First-principles data

## Ag2Cu2O3 (I41/amd)
DFT-r2SCAN results
modulus of elasticity in shear: 18.5 GPa
tensile modulus: 53.0 GPa
Poisson ratio (ν): 0.43
ρ: 7.03 g/cc
bulk modulus −V(∂P/∂V): 119 GPa
A^U: 8.2

## tantalum iridium nitride (Ta4Ir2N) (Fd-3m, cubic)
DFT-r2SCAN results
optical absorption per unit volume of a small spherical particle in water between 400 and 700 nm: 15 μm²/μm³
optical absorption per unit volume of a small spherical particle in water between 700 and 1350 nm: 4.0 μm²/μm³